We ran r2SCAN+rVV10//rev-vdW-DF2 on the reaction Ti(N(CH3)2)* → Ti(CH3NCH2)* + H* on Al-terminated γ-TiAl(110) (remark: this method puts whole depositions too far uphill; the energy of spin polarization is rev-vdW-DF2's; the slab's lower magnetic state isn't used) and found that its ΔE_r (each adsorbed species calculated separately) is -0.40 eV.
When the reaction SiH2(g) + H* → SiH3* (insertion in a surface bond) at a surface Si atom on H-covered Si(111) (1.15 nm² cell) is calculated with ωB97M-V//r2SCAN+rVV10 (remark: not checked against measurements; a structure isn't fully relaxed), the product energy referenced to the separated reactants is -2.71 eV.
We ran RPBE//rev-vdW-DF2 on the reaction IrI3* → IrI2* + I* on Ir(111) (remark: this method puts whole depositions too far uphill) and found that its ΔE_r (each adsorbed species calculated separately) is -0.01 eV.
When the reaction Ru(EtCp)* + H2 → RuH* + EtCpH on amorphous Si3N4 with 4.3 NH2 and 4.3 NH per nm², carrying the product of N-H* + Ru(EtCp)(dmpd) → N-Ru(EtCp)* + Hdmpd (1.16 nm² supercell) is calculated with HSE06-D3(BJ)//r2SCAN+rVV10 (remark: not checked against measurements; its edge-sharing tetrahedra may be unusually reactive; one patch of a glass that a learned potential made; the precursor's own reaction is doubtful; the reference surface relaxed to a lower form; the slab has a lower form; the surface rearranged as it relaxed), the reaction energy before product desorption, relative to the separated reactants is 0.52 eV, the ΔE, separated reactants → separated products is 2.94 eV and the by-product desorption energy is 2.42 eV.
When dissociation of adsorbed BHOC(CF3)(CHC(CF3)(O)) into adsorbed BOC(CF3)(CHC(CF3)(O)) and an adsorbed H atom on the (111) surface of Cu is calculated with r2SCAN+rVV10//rev-vdW-DF2 (remark: not checked against measurements), the ΔE_r (each adsorbed species calculated separately) is 0.33 eV.
We ran r2SCAN+rVV10 on the reaction HfCp2Me2 → Hf(C5H5)2Me* + Me* (HfCp2Me2 = bis(cyclopentadienyl)dimethylhafnium) at a full inhibitor layer of aniline (bound by aniline → C6H6N* + ½ H2; 2.0 per nm²), less one molecule per cell, on bare W(110) surface (1.48 nm² supercell) (remark: not checked against measurements) and found that its reaction energy before product desorption, relative to the separated reactants is -1.30 eV.
When the etch step (*Si)2GeCl2 + H(g) → (*Si)GeHCl2 + *Si• (H• breaking the Ge-Si back bond, from the Ge side; once the site has reacted with 1 Cl2) on Si0.5Ge0.5(100)-(2×1), with one Cl on each dimer atom (at a site where one Ge atom starts bonded to Cl at 2.14, Cl at 2.24, Si at 2.37, Si at 2.46 Å, 1.22 nm² cell) is calculated with r2SCAN+rVV10 (remark: not checked against measurements; includes the strain of a crowded layer; one random arrangement of the alloy), the energy of reaction, separated reactants to product is -1.97 eV and the reaction energy relative to the separated reactants, at the most favorable site found is -2.13 eV.
We ran rev-vdW-DF2 on the elementary step SiF2CH3* + * → SiFCH3* + F* on C54-TiSi2(111) with Si termination (remark: not checked against measurements) and found that its ΔE_r (each adsorbed species calculated separately) is 0.26 eV.
When the reaction [C4H9S]* + MoCl5 → Cl* + [C4H9S]MoCl4 at a full inhibitor layer of butanethiol (bound by BuSH + OH* → C4H9S* + H2O; 2.7 per nm²), less one molecule per cell, on amorphous TiO2 with 4.1×10¹⁴ OH/cm² (1.46 nm² supercell) is calculated with optB88-vdW//r2SCAN+rVV10 (remark: not checked against measurements; in the adsorbed product the ligand only bridges to the surface; one patch of a glass that a learned potential made), the reaction energy before product desorption, relative to the separated reactants is -1.38 eV.
When the reaction W(CO)6 → W(CO)5* + CO at a full inhibitor layer of (dimethylamino)trimethylsilane (bound by SiMe3(NMe2) + H* → SiC3H9* + C2H7N; 2.8 per nm²) on amorphous SiO2 with 4.1 OH per nm² (1.45 nm² cell) is calculated with optB88-vdW//r2SCAN+rVV10 (remark: not checked against measurements; one patch of a glass that a learned potential made; the slab has a lower form), the reaction energy before product desorption, relative to the separated reactants is 1.02 eV and the ΔE, separated reactants → separated products is 1.14 eV.
We ran r2SCAN+rVV10 on the reaction SiMe3Cl → SiC2H6* + CH3* + Cl* (SiMe3Cl = chlorotrimethylsilane) on bare Ru(0001) surface (1.01 nm² supercell) (remark: not checked against measurements; other bonds change too) and found that its reaction energy before product desorption, relative to the separated reactants, with the surface annealed is -2.57 eV.
We ran optB88-vdW//rev-vdW-DF2 on the reaction CH2N* → CH2* + N* on Si-terminated ZrSi2(021) (axes c < a < b) (remark: not checked against measurements) and found that its ΔE_r (each adsorbed species calculated separately) is -0.57 eV.
When the reaction ZrCl4 → ZrCl3* + Cl* at a full inhibitor layer of butanethiol (bound by BuSH → C4H9S* + ½ H2; 5.6 per nm²) on bare TiN(100) (1.78 nm² cell) is calculated with optB88-vdW//r2SCAN+rVV10 (remark: not checked against measurements; other bonds change too; the inhibitors move aside, over an unknown barrier; the reference layer relaxed to a lower form), the reaction energy before product desorption, relative to the separated reactants is 0.79 eV.
When the reaction Si-O + NH3 → Si-NH2 + H-O of one molecule with one Si-O bond in non-crystalline SiOCN with 11 atom % H (represented by Si40O40N18C10H14) (average of 3 typical bonds) is calculated with r2SCAN on r2SCAN+rVV10 geometries (remark: the same calculation in r2SCAN+rVV10 missed its lab check on reaction energies; the glass is a bond-switching model; at some sites the attacked bond doesn't fully break), the ΔE_rxn (vs. free molecule + empty glass, negative = favourable) is 1.87 eV.
When the reaction MoOCl4* + SiCl3* → MoOCl3* + SiCl4* on Si-terminated hexagonal MoSi2(10-11) is calculated with r2SCAN+rVV10//rev-vdW-DF2 (remark: this method puts whole depositions too far uphill), the ΔE_r (each adsorbed species calculated separately) is 0.18 eV.
When the reaction Al(EtCp)Cl2* → AlCl2* + (EtCp)* on Al/Ir-terminated IrAl(110) is calculated with r2SCAN+rVV10//rev-vdW-DF2 (remark: this method puts whole depositions too far uphill), the ΔE_r (each adsorbed species calculated separately) is 0.23 eV.
When TiCl* dissociation to Ti* and Cl* on the Al-terminated Al3Ti(110) surface is calculated with r2SCAN+rVV10//rev-vdW-DF2 (remark: this method puts whole depositions too far uphill), the ΔE_r (each adsorbed species calculated separately) is 1.03 eV.
We ran rev-vdW-DF2//r2SCAN+rVV10 on the reaction Hf(NEtMe)4 → Hf(NEtMe)3* + NEtMe* (with further changes of bonds; Hf(NEtMe)4 = tetrakis(ethylmethylamido)hafnium) on model native oxide of Cu: Cu2O(100), bridging OH coverage 5.6 per nm² (1.43 nm² supercell) (remark: not checked against measurements; other bonds change too) and found that its reaction energy before product desorption, relative to the separated reactants, with the surface annealed is -2.03 eV.
We ran optB88-vdW//rev-vdW-DF2 on SiH3 transfer from adsorbed cyclo[C(CH2CH3)(SiH3)CHCHCHCH] to the Ru/Si-terminated (110) surface of CsCl-type RuSi to leave adsorbed EtCp (remark: not checked against measurements) and found that its ΔE_r (each adsorbed species calculated separately) is -0.09 eV.
We ran r2SCAN+rVV10//rev-vdW-DF2 on the reaction Al(CH3CH(CH2)CH3)(iPr-amd)* → Al(iPr-amd)* + CH3CH(CH2)CH3* on Al/Co-terminated CoAl(110) (iPr-amd: N,N'-diisopropylacetamidinate) (remark: this method puts whole depositions too far uphill; the slab's lower magnetic state isn't used) and found that its ΔE_r (each adsorbed species calculated separately) is -0.54 eV.
We ran RPBE//rev-vdW-DF2 on the reaction NbH3Cp2* + H* → NbH3(Cp)* + CpH* on Si-terminated NbSi2(10-12) (remark: this method puts whole depositions too far uphill; the surface itself rearranges) and found that its ΔE_r (each adsorbed species calculated separately) is -0.97 eV.
We ran RPBE//rev-vdW-DF2 on the reaction cyclo[CH(SiCl3)CHCHCHCH]* → (Cp)* + SiCl3* on Ni/Si-terminated NiSi(010) (axes b < a < c) (remark: not checked against measurements) and found that its ΔE_r (each adsorbed species calculated separately) is -0.20 eV.
We ran RPBE//rev-vdW-DF2 on N2H4* dissociation to NH2NH* + H* on Br/Mo(110) with 3.6 Br atoms/nm² (surface cell area 1.12 nm²) (remark: not checked against measurements) and found that its ΔE_r (each adsorbed species calculated separately) is -0.89 eV.
We ran optB88-vdW//rev-vdW-DF2 on the reaction Ni(dmap)* → Ni* + dmap* on Ni-terminated δ-Ni2Si(100) (axes b < a < c) (dmap: 1-dimethylamino-2-propoxide) (remark: this method puts whole depositions too far uphill) and found that its ΔE_r (each adsorbed species calculated separately) is -0.06 eV.